r²SCAN on r²SCAN+rVV10 geometries predicts that a surface Zr atom (bonded to 6 O, and to Cl of the adsorbate; 1.5 Å below the adsorbate-free surface's top heavy atom; one of 2 alike) beside intact adsorbed MoOCl4 on hydroxylated (-111) surface of monoclinic ZrO₂ with 4.5 bridging OH groups per nm² (adsorbed at an areal density of 0.75/nm²) (remark: a bond of the surface opens) has a Zr Bader charge (ground state) of 2.63 e, a q_Bader(Zr) with the core hole (hole charge included) of 2.67 e and a highest minus lowest initial-state Zr 3d5/2 core-level shift (CLS) among like atoms of 0.25 eV.